Si2N2O (Cmc2_1, no. 36), interstitial cobalt diffusion, path: the lowest for long-range travel along one line, charge 0
functional: DFT (r2SCAN)
remark: a rival form or path lies close; the supercell may bias an open shell's anisotropy; not checked against measurements
strain derivative of the migration barrier for biaxial strain in the (001) plane (tensile positive): 5 meV/%
strain coefficient of the migration energy under uniaxial tension along [100]: -13 meV/%

CaF2 (Fm-3m, no. 225), interstitial vanadium diffusion, path: the lowest for long-range travel, charge +2
functional: DFT-PBEsol
remark: depends on the cell's size; the supercell may bias an open shell's anisotropy; not checked against measurements
rate of change of the diffusion barrier with equibiaxial tensile strain in the (001) plane, lowest value over orientations: -125 meV/%
dE_m/dε for in-plane biaxial strain, (001) plane (ε > 0 in tension, max. over orientations): -64 meV/%
min. dE_m/dε over orientations (uniaxial stress ∥ [110], tensile ε > 0): -116 meV/%
largest (most positive) strain coefficient of the migration energy among orientations, under uniaxial tension along [110]: 59 meV/%